Calculated properties

## SrTa4O11 [P6322], (11-20) surface, ending in 2 O over half a plane of O, 2 Ta, TaO2 and 2 O, from the bulk band edges
HSE06 results
E_vac − E_CBM: 3.78 eV

## Al7BN8 [Cm], substitutional vanadium on the Al site, 4b position, fractional coordinates 0.34, 0.24, 0.17
HSE06 results
transition level ε(-1/-2) measured from the VBM: 4.78 eV
transition level ε(-1/-2) measured down from the CBM: 0.28 eV

## rhombohedral BiI3 [R-3], Pb on Bi's site, in equilibrium with the phases into which the crystal would decompose
r2SCAN+rVV10 with HSE06 band edges results
E_f(q = -1, EF = E_VBM): 2.02 eV

## SrSeO3 [P21/m], substitutional La on the Sr site
r2SCAN with HSE06 band edges results
ZPL position for hole capture by a center of charge -1: 3.15 eV
Franck-Condon shift dFC for capture of a hole by a center of charge -1: 1.02 eV
mean phonon energy ħω for hole capture at q = -1: 48 meV
lower-bound estimate of the Huang–Rhys parameter S for hole trapping in charge state -1: 21.0
classical energy barrier for hole capture by multiphonon emission at charge -1: 1.12 eV
PL peak position for radiative hole capture by the -1 charge state: 2.13 eV

## rutile SnO2 [P42/mnm], N on O's site next to interstitial H
r2SCAN results
transition level ε(+2/+1) measured from the VBM: -0.58 eV
transition level ε(+1/0) measured from the VBM: -0.24 eV

## CeAgAu [P-6m2]
r2SCAN results
minimum Ag–Au interatomic distance: 2.75 Å
minimum Ce–Ag interatomic distance: 3.29 Å

## InN [F-43m], Mg on In's site, in equilibrium with the phases into which the crystal would decompose
r2SCAN with HSE06 band edges results
E_f(q = 0, EF = E_VBM): 1.74 eV
E_f(q = -1, EF = E_VBM): 1.89 eV

## LiZn(CO3)(OH) [Pmn21], substitutional Al on the Zn site
DD-RSH-CAM results
remark: further charges may be stable
transition level ε(+1/-1) measured from the VBM: 7.43 eV
transition level ε(+1/-1) measured down from the CBM: 1.59 eV

## Ca2Sn [Pnma], Fe on Ca's site, site 4c at 0.16 0.25 0.57, in the growth that favours it most
r2SCAN with HSE06 band edges results
midgap formation energy: 1.69 eV

## SrAg2MnV2O8 (10-2) [C2/c], O termination above O, O and V
r2SCAN+U results
surface formation energy: 0.61 J/m2

## zinc-blende ZnSe, Hf diffusing interstitially, q=+4
HSE06 results
remark: In r2SCAN a form with the displaced host atom further from the guest, or the host further rearranged, lies up to 0.1 eV below the lowest compact form; this method missed its lab check
E_mig for diffusion in three dimensions: 0.94 eV

## CuInSeS (110) [Cc], Se termination above In, from the bulk band edges
r2SCAN results
IP: 5.10 eV